compound, system, method, remark, passivation reaction energy (negative if exothermic) exchanging atoms with double hcp La and hcp Hf (Fermi level at mid-gap of amorphous In2O3) [eV]
O vacancy with 2 La occupying the place of 2 neighboring Hf in the interfacial region of amorphous HfO2 on amorphous In2O3, at a depth of 0.0 Å in amorphous HfO2 from interface 1, HSE, one site in one model; a lower structure may be missing; the defect moves or rebonds away from this site; a hybrid's energy for a metal is a doubtful reference; not checked against measurements, 3.62